Calculated properties

At the ωB97M(2)//PBE0-D3(BJ) level, the gas-phase reaction WOCl4 + SiH4 → W(O)HCl3 + SiH3Cl (remark: not checked against measurements) shows a reaction enthalpy change, ΔH_rxn (298 K) of -5.7 kJ/mol. According to PBE0-D3(BJ), the gas-phase reaction Al(Me-amd)(C2H5)2 → AlH(Me-amd)(C2H5) + C2H4 (Me-amd: N,N'-dimethylacetamidinate) (remark: the same calculation in ωB97M-V missed its lab check) has a molar enthalpy of reaction at 298 K of 134.0 kJ/mol and an entropy of reaction at 298 K and 1 bar of 156 J/(mol K). According to ωB97M-V//ωB97X-D3(BJ), the gas-phase protolysis Ru(C2H5)Cp(CO)2 + CH3OH → Ru(CH3O)Cp(CO)2 + C2H6 (remark: this method missed its lab check on transition metals' reaction enthalpies) has an enthalpy change from reactants to products at 298 K of 10.5 kJ/mol, a Δ_rG(100 °C, 1 bar) of 16.3 kJ/mol, a Δ_rG(200 °C, 1 bar) of 18.0 kJ/mol, a Δ_rG(300 °C, 1 bar) of 19.8 kJ/mol and a Δ_rG(400 °C, 1 bar) of 21.7 kJ/mol. According to RPBE//PBE0-D3(BJ), the gas-phase reaction RuO4 → RuO3 + O (remark: not checked against measurements) has a molar enthalpy of reaction at 298 K of 449.6 kJ/mol. According to CCSD(T)//PBE0-D3(BJ), the gas-phase reaction Ni(tmeda)Cl2 → Ni(tmeda)Cl + Cl (tmeda: tetramethylethylenediamine) (remark: not checked against measurements) has a molar enthalpy of reaction at 298 K of 342.7 kJ/mol. According to PBE0-D3(BJ), the gas-phase reaction Sn(NMe2)4 + NH3 → Sn(NH2)(NMe2)3 + HNMe2 (remark: not checked against measurements) has a reaction enthalpy change, ΔH_rxn (298 K) of -0.3 kJ/mol and an entropy of reaction at 298 K and 1 bar of 41 J/(mol K). According to ωB97M-V//ωB97X-D3(BJ), the reaction YCl3(g) + Si2H6(g) → Y(SiH3)Cl2(g) + SiH3Cl(g) (remark: not checked against measurements) has an enthalpy change from reactants to products at 298 K of 137.2 kJ/mol, a Δ_rG(100 °C, 1 bar) of 127.9 kJ/mol, a Δ_rG(200 °C, 1 bar) of 125.9 kJ/mol, a Δ_rG(300 °C, 1 bar) of 123.9 kJ/mol and a Δ_rG(400 °C, 1 bar) of 122.1 kJ/mol. At the r2SCAN-D4//PBE0-D3(BJ) level, the gas-phase reaction Mo((CH3)3CN)2Cl2 → Mo((CH3)3CN)Cl2 + (CH3)3CN (remark: not checked against measurements; a species has a lower, rearranged form) shows a molar enthalpy of reaction at 298 K of 435.2 kJ/mol. At the ωB97M-V//PBE0-D3(BJ) level, the gas-phase reaction Ge(OEt)4 + NH3 → Ge(NH2)(OEt)3 + EtOH (remark: not checked against measurements) shows a reaction enthalpy change, ΔH_rxn (298 K) of 27.2 kJ/mol, a free energy change ΔG for the reaction at 298 K, 1 bar of 16 kJ/mol, a free energy change ΔG for the reaction at 500 K, 1 bar of 7 kJ/mol and a free energy change ΔG for the reaction at 700 K, 1 bar of -4 kJ/mol. According to r2SCAN-D4//PBE0-D3(BJ), the gas-phase reaction cymene → cyclo[C(C(CH2)(CH3))CHCHC(CH3)CHCH] + H2 (cymene: p-cymene) (remark: not checked against measurements) has a molar enthalpy of reaction at 298 K of 114.0 kJ/mol. According to PBE0-D3(BJ)//ωB97X-D3(BJ), the exchange reaction Ta(CH3O)5(g) + BH3(g) → TaH(CH3O)4(g) + BH2OCH3(g) (remark: not checked against measurements) has an enthalpy change from reactants to products at 298 K of -32.7 kJ/mol. According to r2SCAN-D4//PBE0-D3(BJ), the gas-phase reaction SiH3N(CH3)2 → HN(CH3)2 + SiH2 (remark: not checked against measurements) has a molar enthalpy of reaction at 298 K of 290.0 kJ/mol.